crystal; space group; case; theory; remark; result; expt.
amorphous phase of In-Ga-Zn-O with 3:1:1 cation stoichiometry; -; "H atom (of a hydroxyl; nearest O at 0.981 and 2.07 Å; its O has Zn at 2.10 Å (which has 3 O), In at 2.30 Å (6 O), In at 2.36 Å (6 O)) at interstitial H (charge -1; as a hydroxyl; nearest metals In at 2.6 Å, Zn at 2.8 Å, In at 2.8 Å, In at 2.9 Å and In at 3.0 Å)"; LAK on r2SCAN geometries; "such values missed their lab check, which had only other elements; a learned potential made the glass; it may ionize in a larger cell; metals trap two of the electrons, and in HSE06 such forms are almost never as stable as charge +1; includes a lasting rearrangement of the glass"; "²H NMR quadrupolar coupling parameter C_Q 0.251 MHz; electric-field-gradient (EFG) asymmetry η 0.02"; -
amorphous Ga-Zn-O with Ga:Zn = 1:1; -; "O atom (bonded to 1 Ga and 2 Zn; 3.82 Å from the defect) at an O vacancy (charge +2; the missing O was bonded to 2 Ga and 1 Zn; nearest metals Ga at 2.0 Å, Ga at 2.1 Å, Zn at 2.5 Å, Ga at 3.3 Å and Ga at 3.4 Å)"; LAK on r2SCAN geometries; "such values missed their lab check; a learned potential made the glass"; ¹⁷O quadrupolar coupling constant C_Q 4.53 MHz; -
the reaction Ta(NH3)Cp(CO)3* → TaCp(CO)3* + NH3* on N-terminated ε-TaN(10-11); -; -; r2SCAN+rVV10//rev-vdW-DF2; this method puts whole depositions too far uphill; reaction energy for separately adsorbed reactants and products -1.57 eV; -
zinc-blende ZnS; F-43m, cubic; P_S defect, N↑ − N↓ equivalent to 1 μB at q = 0 and 0 μB at q = -1; DD-r2SCAN; -; "(-/0) charge transition level above the VBM 1.07 eV; (-/0) charge transition level below the CBM 2.87 eV"; ZnS (phase not stated): defect level above the valence band 550 meV (for P, acceptor)
bare Ir(111); -; "band of the bend of SiH bonded to three Ir (the higher in wavenumber of 2 such; one mode per cell) at the reacting site after the step SiH3* → SiH2* + H* (earlier: SiH4 dissociates at its bond to H), 1.0 nm² cell"; rev-vdW-DF2; "not checked against measurements; one H had left the Si atom beforehand, which the equation doesn't show; the product may have lower forms"; IR band intensity per simulation cell (electric field along the surface normal) 3.5 km/mol; -
La grain-boundary diffusion in the Σ = 11 (113)[1-10] symmetric tilt GB of FCC Rh; -; -; RPBE; the same calculation in r2SCAN missed its lab check; "sum of migration energy along [1-10] and any defect formation energy 2.91 eV; sum of migration energy along [33-2] and any defect formation energy 3.26 eV; activation energy difference relative to bulk diffusion, along the easiest direction 0.38 eV; Ea,gb(min) − Ea,bulk + ΔE_seg -1.21 eV"; -
SiH2Cl2 adsorbed on Pt(111), with a quarter layer of O in fcc hollows (2×2); -; coverage 0.94 per nm², intact; r2SCAN+rVV10; at best metastable, as a reacted form is lower in r2SCAN+rVV10; "surface preparation energy (distortion to the adsorption geometry) 0.03 eV; adsorbate preparation energy 0.06 eV; interaction energy of the deformed adsorbate and surface -0.82 eV; nonlocal dispersion contribution to the adsorption energy -0.39 eV; change in zero-point energy upon adsorption -0.02 eV; largest harmonic wavenumber of the adsorbed species 2265 cm-1"; -
hydroxylated monoclinic HfO2(-111), with 2.3 terminal OH and 2.3 bridging OH per nm²; -; "surface Hf atom (bonded to 6 O, and to N of the adsorbate; 1.8 Å below the adsorbate-free surface's top heavy atom) beside the adsorbed product of the step O-Sn(NMe2)3* + H2O → O-Sn(NMe2)2(OH)* + HNMe2 (earlier: Sn(NMe2)4 binds at O-H and loses NMe2 as HNMe2), coverage 0.76 per nm²"; HSE06 ΔSCF on r2SCAN+rVV10 geometries; "its lab check passed, but had no case like this; its calibration, in a metal, may not carry over; the product may have lower forms; less sure for a transition metal in a compound"; Hf 4f7/2 binding energy (referenced to the vacuum level of the adsorbate-free surface, calibrated to one measured line) 21.43 eV; -
Sb substituting for Ti in amorphous TiN; -; averaged over sites; r2SCAN; "not checked against measurements; a learned potential made the glass; only 1 site gave a value; sites were chosen for an easy hop of the host's atom"; "binding energy of the solute–V_Ti pair at neighbouring sites (positive = bound) 0.63 eV; excess activation energy of vacancy-mediated hopping over Ti's own (hop barrier difference less vacancy binding) -1.48 eV"; -
aqueous oxidation of the Si-Si bond of SiH2(NH2)-SiH3 (a cluster model of silicon-rich nitride) by H2O2; -; 1 M etchant, +3 explicit H2O, multi-step oxidation; LC-ωPBE-D3(BJ)/SMD//B3LYP-D4; "this method missed its lab check; probably overstates the barrier, as another protonated group would leave first"; "Δ‡G at 25 °C (greatest increase from the reactants or any preceding local minimum) 87.1 kJ/mol; lg(k/s⁻¹) per bond from Eyring theory at 25 °C and c(etchant) = 1 mol/L -2.5"; -
amorphous phase of In-Ga-Zn-O with 1:1:2 cation stoichiometry; -; "O atom (bonded to 1 In, 1 Ga and 2 Zn; to 1 In, 1 Ga and 1 Zn without the defect; 3.77 Å from the defect) at interstitial H (charge -1; as a hydroxyl; nearest metals Zn at 2.5 Å, Zn at 2.6 Å, Zn at 2.6 Å, Zn at 2.6 Å and In at 2.7 Å)"; r2SCAN; "not checked against measurements; a learned potential made the glass; it may ionize in a larger cell; metals trap two of the electrons, and in HSE06 such forms are almost never as stable as charge +1; includes a lasting rearrangement of the glass; without the cell's charged background, about 0.2 eV higher per unit of positive charge; with the core hole its sign may differ"; "initial-state O 1s binding energy relative to the average for oxygen in the defect-free film 0.01 eV; O 1s binding energy shift in the initial-state approximation, relative to the same atom without the defect 0.23 eV"; -
individual zirconium adatom on the surface of monolayer 1T-SnS2; -; -; rev-vdW-DF2; the same calculation in r2SCAN+rVV10 missed its lab check on metal adatoms; adsorption energy relative to the free atom (negative = bound) -7.098 eV; -
α-cristobalite SiO2(101) with a single-silanol density of 4.9 nm⁻²; -; "reaction Si-O-H* + AlMe3 → Si-O-AlMe2* + CH4 (next cycle's ligand exchange; following O-H* + SiCl4 → O-SiCl3* + HCl and then O-SiCl3* + H2O → O-SiCl2(OH)* + HCl and then O-SiCl2(OH)* + H2O → O-SiCl(OH)2* + HCl and then O-SiCl(OH)2* + H2O → O-Si(OH)3* + HCl; the grafted Si is bonded to one O of the surface), calculated in a cell of 1.63 square nanometers"; HSE06-D3(BJ)//r2SCAN+rVV10 with a ωB97M-V cluster correction; not checked against measurements; "E_ads before reaction (negative = bound) -1.19 eV; final-state energy with the by-product desorbed, referenced to the isolated reactants -2.13 eV; reaction energy from isolated reactants to adsorbed products (before desorption) -2.28 eV; energy of desorption of the volatile reaction product 0.15 eV"; -
BN (boron nitride); F-43m, cubic; C_N-V_N pair, charge +1, spin 1/2, about Cs symmetry, nucleus: B with 1 C at 1.49 Å and 2 N at 1.50 Å, 2.94 Å from the atom with the most spin; PBEsol on HSE06 geometries; -; "isotropic component of the boron-11 hyperfine interaction 8.81 MHz; axial part b of the boron-11 hyperfine tensor (where A∥ = a + 2b) 4.60 MHz; CQ(¹¹B) 3.71 MHz; atomic spin population (Voronoi partitioning) 0.085 electrons"; -
4H-silicon carbide; P63mc, hexagonal; F_C-Ge_Si pair, 4H polytype, charge -1, on the C site with 4 Si at 1.88 to 1.90 Å and the Si site with 4 C at 1.88 to 1.89 Å, atom: Ge with 3 C at 1.95 to 2.06 Å and 1 F at 2.48 Å, part of the defect; r2SCAN; -; Ge Bader charge q (ground state) 1.03 e; -
rutile germania; -; Ni_Ge defect, N↑ − N↓ equivalent to 0 μB at q = 0 and 1 μB at q = -1; HISS; such barriers missed their lab check, and real ones can be far lower; "electron capture barrier from Marcus theory (initial charge state 0) 1.54 eV; ΔEb for hole capture, q = -1 (classical, from potential energy curves along the configuration coordinate) 0.03 eV; nonradiative hole capture barrier in the Marcus approximation, charge state -1 before capture 0.02 eV"; -
first TS, Si-Si cleavage of SiF3-SiH(SiH3)2 (Si cluster) by HF, aq.; -; "3 further explicit waters, etchant at 1 mol/L, associative path; at this point: Si-F forms and H transfer"; ωB97M-V/SMD//B3LYP-D4; -; "Si-Si Wiberg bond order (bond to the leaving group) 0.93; IAO-derived charge of the silicon center 1.69 e; leaving Si atom charge (IAO) -0.06 e; Wiberg bond index of the forming Si–F bond 0.09"; -
first intermediate on the reaction path for Si–O cleavage by HF2⁻(aq) in SiO2 modeled as the Si(OSiH3)(OH)2-OSiH3 cluster; -; "6 further explicit waters, etchant at 1 mol/L, associative path; at this point: adduct"; B3LYP-D4/C-PCM; -; "interatomic distance r(Si-O) for the bond to the departing group 1.720 Å; interatomic distance between Si and F in the new bond 1.820 Å; angle of the new bond relative to the bond to the leaving group 178 °"; -
amorphous phase of In-Ga-Zn-O with 2:1:1 cation stoichiometry; -; "O atom (bonded to 1 In and 2 Ga; 3.07 Å from the defect) at interstitial H (charge +1; as a hydroxyl; nearest metals Ga at 2.3 Å, In at 2.6 Å, In at 2.8 Å, Ga at 3.1 Å and In at 3.2 Å)"; LAK on r2SCAN geometries; "such values missed their lab check; a learned potential made the glass; includes a lasting rearrangement of the glass"; ¹⁷O quadrupolar coupling constant C_Q 5.45 MHz; -
c-indium(III) oxide; -; N_O-Zn_In pair, charge -1, spin 1/2, on the In site with 6 O at a mean 2.19 Å, about C1 symmetry, nucleus: N with 3 In at 2.11 to 2.16 Å, part of the defect and with the most spin; DD-PBE0 on HSE06 geometries; -; "¹⁴N Fermi contact hyperfine constant 26.5 MHz; axial part b of the ¹⁴N hyperfine interaction (A∥ = a_iso + 2b) 38.8 MHz; ¹⁴N nuclear quadrupole coupling constant 4.83 MHz; atomic spin population (Voronoi partitioning) 0.887 electrons"; -
unfunctionalized (10-10) face of ZnO in the wurtzite structure; -; "surface O atom (bonded to 3 Zn, and to Si of the adsorbate; 0.2 Å above the adsorbate-free surface's top heavy atom) beside the adsorbed product of the step SiH2(NEt2)2 → SiH2(NEt2)* + NEt2*, surface concentration Γ = 0.75 nm⁻²"; HSE06 ΔSCF on r2SCAN+rVV10 geometries; "its lab check passed, but had no case like this; the product may have lower forms"; "O 1s binding energy (referenced to the vacuum level of the adsorbate-free surface, calibrated to one measured line) 536.80 eV; EB(O 1s) − EB(substrate O 1s) 1.42 eV"; -
amorphous phase of In-Ga-Zn-O with 1:4:1 cation stoichiometry; -; "Ga atom (neighbours O at 1.86, 1.87, 1.90, 2.00 and 2.00 Å; nearest metal Zn at 3.09 Å; 4.56 Å from the defect) at an O vacancy holding one H (charge 0; as H on metal; the missing O was bonded to 2 Ga; nearest metals Ga at 1.7 Å, Ga at 2.1 Å, Ga at 2.7 Å, Zn at 2.8 Å and Zn at 3.1 Å)"; LAK on r2SCAN geometries; "a learned potential made the glass; it may ionize in a larger cell; this form is never the stable one in HSE06"; "Ns↑ − Ns↓ in the atom's PAW sphere 0.002 electrons; p-projected spin density integrated over the atomic PAW sphere 0.001 electrons; d-orbital spin population in the atom's PAW sphere 0.000 electrons"; -
SiO2/4H-SiC(1-100); -; "Si atom (bonded to 3 C at 1.87 to 1.93 Å and 1 Si at 2.51 Å; 1.9 Å from the defect's centre; 5.4 Å into the 4H-SiC from the interface) at a C vacancy (charge -2; 5.6 Å into the 4H-SiC from the interface) in a stack"; r2SCAN ΔSCF on HSE06 geometries; "atoms' shifts narrowly missed their lab check; one small model of the interface; the frozen core made Si's shifts 12% too large in test molecules"; Si 2p core-level shift relative to the same atom in the defect-free structure -1.91 eV; -
HfO2 on SiO2/Si(001); -; "O atom (bonded to 1 Si at 1.57 Å and 1 Hf at 1.99 Å with an angle of 127°; 2.5 Å from the defect's centre; 0.3 Å into the amorphous HfO2 from the SiO2/HfO2 interface nearest the channel's upper face) at an O vacancy (charge 0; 2.7 Å into the amorphous HfO2 from the SiO2/HfO2 interface nearest the channel's upper face) in a stack"; HSE06 ΔSCF; "atoms' shifts narrowly missed their lab check; one small model of the interface; includes this model's interface dipole"; shift in the oxygen 1s binding energy from its average in the interior of the amorphous SiO2 on the channel's upper face in the structure without the defect -1.55 eV; -